We ran PBEsol on Ir1 Pt2 W3 (P4/mmm) (on the lattice of Nb3IrPt2) and found that its resistivity from phonons at 300 K (in the basal plane) is 30.79 μΩ cm, its resistivity from phonons at 300 K (along c) is 64.92 μΩ cm, its electron-phonon coupling constant λ is 0.701 and its electrons' mean free path at 300 K is 4.988 nm.